DFT results

Within SevenNet-0 (machine-learned potential), OSSc (space group Cm, no. 8) (remark: doubtful: the cell and its end members may not have kept one structure) is found to have an energy of mixing from ScO2 and ScS2 in the C2/m structure of 2.789 meV/atom.

Within DFT (PBEsol), Sc4S3O5 (space group Cm) (remark: doubtful: the cell and its end members may not have kept one structure) is found to have an energy of mixing from ScO2 and ScS2 in the C2/m structure of 26.82 meV/atom.